{"formula": "WSSe", "sg": "C2/m, monoclinic", "xc": "PBE+D3(BJ)", "lattice constant a [Å]": 25.59, "b lattice parameter [Å]": 3.217, "c-axis length [Å]": 5.565, "density ρ [g/cm³]": 8.734, "mean nearest-neighbour distance [Å]": 2.448, "lattice parameter β (conventional cell) [°]": 101.8}
{"formula": "InGaNSb", "sg": "R3m", "case": "(11-20) surface, 7.7 Å film", "xc": "GGA-PBE", "remark": "doubtful: it includes the strain energy of another functional's geometry", "specific surface energy [J m-2]": 0.20}
{"formula": "Ru2Cu3Al5", "sg": "C2/m, monoclinic", "case": "(110) face, 4.0 Å film", "xc": "GGA-PBEsol", "mean nearest-neighbour distance [Å]": 2.450, "vertical distance between the film's topmost and bottommost nuclei [Å]": 2.975, "shortest interatomic distance d_min [Å]": 2.418}
{"formula": "In4Ga3AlN8", "sg": "P3m1", "case": "Zn substituting for In (site 2 of 4), 1 in 12", "xc": "r²SCAN", "lattice constant a [Å]": 3.331, "c-axis length [Å]": 21.95, "average bond length at the dopant site (4 nearest neighbors) [Å]": 2.017, "ΔV/V (per-atom volumes) [%]": -1.336}
{"formula": "CsInI2", "sg": "P-3m1", "xc": "GGA-PBE", "mean atomic volume [Å^3/atom]": 51.7}
{"formula": "Ga2SeS", "case": "sheet", "xc": "GGA-PBE", "remark": "doubtful", "VBM depth below vacuum [eV]": 6.19}
{"formula": "HfTa2C3", "sg": "P-3m1, trigonal", "case": "tungsten atom occupying a tantalum lattice site, 1 in 8", "xc": "PET-OMat-S (machine-learned potential)", "ΔE_sub [eV]": 1.65}
{"formula": "β-Ga2Se3", "sg": "Cc", "case": "(010) surface, 17.5 Å film", "xc": "HSE06@PBE", "electron affinity [eV]": 3.76}
{"formula": "B20 FeSi", "case": "(001) face, 11.1 Å film", "xc": "GGA-PBE", "remark": "doubtful", "work function [eV]": 4.63}
{"formula": "Zr3AlN", "sg": "Cmcm, orthorhombic", "case": "neutral aluminum on the zirconium site (15-fold site), 30-atom cell, from the pure elements", "xc": "PET-OMat-S (machine-learned potential)", "formation energy E_f [eV]": 1.71}
{"formula": "ReAl6", "sg": "Cmcm", "case": "Zn substituting for Al (site 2 of 3), 1 in 24", "xc": "r²SCAN", "remark": "doubtful: it includes the strain energy of another functional's geometry", "ΔE_sub [eV]": 0.19}
{"formula": "ZnO", "lab value": "band gap = 3.4 eV (0 K)", "xc": "HSE06@PBE", "theoretical E_gap [eV]": 2.45}